Simulation summary

HSE06 hybrid DFT run on orthorhombic calcium hafnate, carriers: holes finished: hole mass in HSE06, in the lightest direction = 0.71 mₑ, hole mass in HSE06, in the heaviest direction = 3.26 mₑ, assured density-of-states mass of the holes in HSE06 = 1.74 mₑ, complexity factor of the holes in HSE06 = 1.3, assured complexity factor of the holes in HSE06 = 1.3, least vertical distance from the holes' band to the next, near its edge, in HSE06 = 0.03 eV
DEVSIM, from AMSET on HSE06's bands run on UO2F2 (R-3m) finished: on-current of the n-type transistor = 21.1 μA/μm
r2SCAN+rVV10 run on sulvanite copper niobium selenide (P-43m, cubic) finished: density = 5.63 g/cm³, energy above competing phases = -74 meV/atom, cohesive energy = 4.31 eV/atom
r2SCAN meta-GGA run on stannite CuZn2InS4 (I-42m, tetragonal) finished: shear modulus = 31 GPa, Young's modulus = 83 GPa
r2SCAN, from the optical spectrum run on CaMgCu10 (Pmmm) finished: plasma energy of the free electrons = 5.95 eV
r2SCAN+rVV10 run on trigonal Mg3MnTe4 (P-3m1, trigonal) finished: largest atomic moment = 4.47 μB, magnetisation = 0.00 T, lead of parallel spins over the best other order = -7 meV per magnetic atom
r2SCAN meta-GGA run on monoclinic CaMoN3 (C2/m, monoclinic) finished: electronic permittivity by r2SCAN = 8.71
r2SCAN+rVV10 run on tetragonal Al2TeS2 (I41md, tetragonal) finished: lowest optical vibration at Γ = 62 cm⁻¹, highest vibration at Γ, with the longitudinal shift = 503 cm⁻¹, mean frequency of the polar vibrations = 162 cm⁻¹
r2SCAN meta-GGA run on tetragonal Sc2TiN3 (I4/mmm, tetragonal) finished: density = 4.67 g/cm³, energy above competing phases = 23 meV/atom, cohesive energy = 6.59 eV/atom, states at Fermi level = 0.23 per eV per atom
r2SCAN meta-GGA run on tetragonal SrCu2As2 (I4/mmm, tetragonal) finished: density = 6.39 g/cm³, energy above competing phases = 11 meV/atom, cohesive energy = 3.66 eV/atom, states at Fermi level = 0.35 per eV per atom
r2SCAN meta-GGA run on Zr2AlN (P63/mmc), (10-11) surface finished: surface energy = 1.74 J/m²
r2SCAN meta-GGA run on Ag2HgGeSe4 (I-4) finished: electronic permittivity by r2SCAN = 10.94
r2SCAN meta-GGA run on orthorhombic Pb2PtO4 (Pbam, orthorhombic) finished: shear modulus = 18 GPa, Young's modulus = 48 GPa
r2SCAN with the gap of HSE06, with independent particles run on orthorhombic PZT 40/60 (Pmm2, orthorhombic) finished: film's extinction coefficient k at 633 nm = 0.00, film's refractive index n at 633 nm = 2.40
r2SCAN meta-GGA run on monoclinic Zr2Se3 (001) (C2/m, monoclinic) finished: surface energy = 0.56 J/m²
Boltzmann equation in PET-MAD, on a structure that the potential relaxed and DFT didn't run on monoclinic Hg2Ge2AsP3 (C2, monoclinic), temperature: 300 finished: mean width of the phonons, as a share of their frequency, at 300 K by the Boltzmann equation in a learned potential = 1.27 %, share of the lattice thermal conductivity that is tunnelling between modes at 300 K by the Boltzmann equation in a learned potential = 1.44 %, share of the heat-carrying phonons' scattering that is by four-phonon collisions at 300 K by the Boltzmann equation in a learned potential = 19.6 %, free path beyond which half of the heat is carried at 300 K by the Boltzmann equation in a learned potential = 136.2 nm